cubic CdO2
functional: rSCAN
ΔE_f: -0.70 eV per atom

Sn5C4Ge (space group R3m), at 10 GPa
functional: PBEsol
V/N: 16.5 Å³/atom

Mg6As3P (space group R-3m)
functional: PBEsol
theoretical density: 2.914 g/cm³
mean nearest-neighbour (NN) spacing: 2.615 Å
a-axis length: 8.592 Å
unit cell dimension c: 10.73 Å
average distance from the Mg site to its 4 nearest neighbors: 2.649 Å

NiCoIn (space group P63/mmc)
functional: PBE
average DOS within approximately ±0.2 eV of the Fermi level: 1.275 states/eV per atom
spin polarization ratio near the Fermi energy: -48.15 %
maximum site-projected spin moment: 0.812 Bohr magnetons

BeZn4Te5 (space group I-4m2)
functional: PET-OMAD-S (machine-learned potential)
V/N: 26.8 Å³/atom

PbSiCSn (space group Pmm2), uniaxial [010] strain of +1%
functional: rev-vdW-DF2
remark: doubtful
elastic strain energy: 0.559 meV atom⁻¹

Hf2ZrTiN4 (space group Pmm2)
functional: PET-MAD-S 1.6 (machine-learned potential)
Voigt–Reuss–Hill shear modulus: 134.4 GPa
modulus of elasticity (Hill average): 334.9 GPa
VRH Poisson's ratio: 0.246
v_L (polycrystal): 6.286 km s⁻¹
aggregate shear-wave velocity V_S: 3.647 km s⁻¹
Debye temperature from elastic wave velocities: 536.2 K

AlBN2 (space group R3m), (0001) in-plane biaxial strain of +2%, no out-of-plane cell relaxation
functional: HSE06@PBE
calculated band gap E_g: 4.56 eV

V2O5, sheet, uniaxial strain ε_xx = -1.2%, x ∥ shortest lattice vector
functional: PBE
EA: 6.68 eV

2H-SnS2 (space group P-3m1)
functional: HSE06
calculated band gap E_g: 2.08 eV
observed: band gap 2.2 eV (2H, indirect)

KScO2 (space group R-3m)
functional: rev-vdW-DF2
V/N: 13.7 Å³/atom

Ga6PN5 (space group P31m), +1% biaxial strain parallel to (0001)
functional: PBEsol
lowest optical phonon frequency at Γ (imaginary shown as negative): 120.5 1/cm